{"formula": "Pd9NiSn2", "sg": "P4/mmm", "case": "point defect Al_Sn, 1/4 substitution", "xc": "r2SCAN meta-GGA", "remark": "doubtful: the cells may be in different spin or electronic states, so their differences needn't come from the stated change", "net spin moment of the cell [μB]": 4.261}
{"formula": "Y2O3", "case": "(001) film, about 13 Å thick", "xc": "DFT-LDA", "ionization potential [eV]": 4.37}
{"formula": "RbKAuP", "sg": "Ama2", "case": "point defect Si_P, 1/8 substitution", "xc": "r²SCAN+rVV10", "net spin moment of the cell [μB]": 1, "largest spin moment on one atom [μB]": 0.163}
{"formula": "RhPdZnAl", "sg": "P4mm", "xc": "GGA-PBEsol", "density of states within about 0.4 eV of the Fermi level [states/eV per atom]": 0.313}
{"formula": "orthorhombic copper zinc silicon sulfide", "case": "point defect Ta_Zn, 1/4 substitution", "xc": "GW (G₀W₀@r²SCAN)", "calculated widest gap near the Fermi level [eV]": 0.929, "calculated gap between filled and empty levels [eV]": 0.724, "observed": "undoped Cu2ZnSiS4 (orthorhombic, wurtzite-derived, Pmn21): band gap 3.04 eV"}
{"formula": "Ba2V3O9", "sg": "P21", "xc": "OFR2", "remark": "doubtful: it includes the strain energy of another functional's geometry", "energy of formation [eV per atom]": -2.83}
{"formula": "MgGaAs", "sg": "C2", "case": "(100) surface, 7.4 Å film", "xc": "HSE06 hybrid DFT", "ionization potential [eV]": 4.67}
{"formula": "Ag2CdSiSSe3 (010)", "sg": "Cm", "case": "4.1-Å-thick slab", "xc": "HSE06 hybrid DFT", "electron affinity [eV]": 3.22}
{"formula": "Ba2ScO4 (100)", "sg": "I4/mmm", "case": "10.3-Å-thick slab", "xc": "HSE06 hybrid DFT", "calculated band gap [eV]": 0.00}
{"formula": "Pt3Pd2", "case": "film, in (110) orientation,, ~8 Å slab cut parallel to {100} of the cubic parent structure, with Ni occupying the outermost Pd sites", "xc": "HISS", "calculated band gap [eV]": 0.00}
{"formula": "ordered Ta0.6Nb0.4C", "sg": "Immm", "case": "neutral point defect V_C (site 1 of 3), 50-atom supercell, referenced to the pure elements", "xc": "HSE06 hybrid DFT", "remark": "doubtful: it includes the strain energy of another functional's geometry", "defect formation energy [eV]": 0.40}
{"formula": "ordered Sb8Te2.5Se0.5", "sg": "P2/m", "xc": "r²SCAN+rVV10", "volume [Å³ per atom]": 31.4}
{"formula": "TiTa2Ru4Al", "sg": "P4/mmm", "case": "(110) surface, 10.9 Å film", "xc": "HSE06 hybrid DFT", "work function [eV]": 4.60}
{"formula": "Ni8Pd2AlGa5", "sg": "I4/mmm", "xc": "PET-OMat-S (machine-learned potential)", "energy of formation [eV per atom]": -0.40}
{"formula": "Nb5V3Pd", "sg": "Imm2", "xc": "MACE-MPA-0 (machine-learned potential)", "transverse speed of sound in a polycrystal [km/s]": 2.285, "elastic Debye temperature [K]": 303.4}
{"formula": "ZrNbO4", "sg": "C2/m", "case": "(001) surface, 19.2 Å film", "xc": "HSE06 hybrid DFT", "remark": "doubtful: a missing or small moment may come from starting with too little spin, or none", "work function [eV]": 2.46}
{"formula": "silver metaborate", "sg": "C2/c", "xc": "MACE-MPA-0 (machine-learned potential)", "lowest optical phonon at the zone centre (negative if imaginary) [cm⁻¹]": 76.54}
{"formula": "L12 ZrRh3", "xc": "r²SCAN+D3(BJ)+SOC", "density of states within about 0.4 eV of the Fermi level [states/eV per atom]": 0.851}
{"formula": "PtPd4Bi", "case": "(010) film, about 8 Å thick (on the ordered crystal's own axes), with Ni for the outermost Pd", "xc": "GGA-PBEsol", "work function [eV]": 4.64}
{"formula": "Sr2ZrGeO6", "sg": "Fm-3m", "xc": "r²SCAN0", "calculated widest gap near the Fermi level [eV]": 7.150, "calculated gap between filled and empty levels [eV]": 7.150}
{"formula": "Li2TeCl6", "sg": "P-31m", "case": "sheet, 2 layers", "xc": "r²SCAN+D3(BJ)-ATM", "mean electron mass [electron masses]": 1.08}
{"formula": "TlHfS2F (010)", "sg": "P2_1/m", "case": "7.3-Å-thick slab", "xc": "r²SCAN+SOC", "remark": "doubtful: it includes the strain energy of another functional's geometry", "surface energy [J/m²]": 0.45}
{"formula": "TlAlPo2 (101)", "sg": "I4/mcm", "case": "10.7-Å-thick slab", "xc": "PET-MAD-S 1.6 (machine-learned potential)", "surface energy [J/m²]": 0.35}
{"formula": "NaInP", "sg": "C2/m", "case": "point defect Si_P, 1/12 substitution", "xc": "r2SCAN meta-GGA", "remark": "doubtful", "substitution energy [eV]": 1.70}